First-principles data

compound, space group, case, theory, remark, result, experimental value
TiTcO4, I4_1md, -, r2SCAN meta-GGA, -, energy above competing phases 10 meV/atom, -
Ba3FeTiN4, Pnna, -, r2SCAN meta-GGA, -, volume 18.4 Å³/atom, -
Fe8Ge2Si9, P4/mmm, spin-unpolarized, r2SCAN meta-GGA, -, density 6.35 g/cm³; cohesive energy 4.77 eV/atom; states at Fermi level 0.138 per eV per atom, -
Hg2GeSiAs4, I-4, -, r2SCAN+rVV10, -, volume 24.4 Å³/atom, -
Ni15S32, R-3, -, r2SCAN meta-GGA, -, largest atomic moment 1.26 μB; magnetisation 0.03 T; size of the spin polarisation at Fermi level 14 %; lead of parallel spins over the best other order -71 meV per magnetic atom, -
Co4Ga3, I4/mmm, -, r2SCAN meta-GGA, -, density 9.03 g/cm³; energy above competing phases 30 meV/atom; cohesive energy 4.05 eV/atom; states at Fermi level 0.53 per eV per atom, -
CaAlSn5, R3m, -, r2SCAN meta-GGA, -, volume 32.4 Å³/atom, -
GdTi4Fe5(132) surface, P4/m, -, r2SCAN meta-GGA, -, surface energy 1.89 J/m2, -
Ba5CAs2, P-1, -, r2SCAN meta-GGA, the magnetic order is undecided, net moment 0.00 μB/atom, -
MnIrPt, P4mm, -, r2SCAN meta-GGA, -, shear modulus 124 GPa; Young's modulus 316 GPa, -
MgMn5Cr(PO4)6, P1, -, r2SCAN+U, -, largest atomic moment 4.24 μB; magnetisation 0.03 T; lead of parallel spins over the best other order -5 meV per magnetic atom, -
Pt2SnVSe6, P-1, -, r2SCAN+rVV10, -, energy of formation -0.47 eV/atom, -
MnGeS3, C2, -, r2SCAN+rVV10, -, density 3.34 g/cm³; energy above competing phases 113 meV/atom; cohesive energy 3.93 eV/atom, -
scheelite scandium vanadate, -, -, DD-r2SCANH, -, excess of the least direct gap over the band gap by DD-r2SCANH 0.00 eV, -
Li2O, Fddd, (102) surface, r2SCAN meta-GGA, perhaps lowered by a distortion, surface energy 0.21 J/m2, -
ZrTi2C, Pmmn, -, r2SCAN meta-GGA, -, volume 15.6 Å³/atom, -
Tl2WO6, P2/c, -, r2SCAN meta-GGA, -, density 9.50 g/cm³; cohesive energy 4.71 eV/atom, -
trisodium borate (Na3BO3), P2_1/c, -, r2SCAN meta-GGA, -, computed band gap 3.73 eV, -
LaHfVO5, Pca2_1, spin-unpolarized, r2SCAN meta-GGA, -, energy of formation -3.37 eV/atom, -
tetragonal diiron boride(001) surface, -, -, r2SCAN meta-GGA, -, surface energy 2.80 J/m2, -
disodium tellurite (Na2TeO3), P2_1/c, -, HSE06 hybrid DFT, -, energy of formation -1.49 eV/atom, formation enthalpy -1003 kJ/mol
CaAl4As4S, Pmm2, -, r2SCAN meta-GGA, -, net moment 0.00 μB/atom, -
CuFeSc2O5, P-6m2, -, r2SCANh, -, computed least direct gap 1.67 eV; density 4.48 g/cm³; energy above competing phases 19 meV/atom, -
hexagonal nickel nitride, -, -, r2SCAN+rVV10, -, energy of formation 0.00 eV/atom, -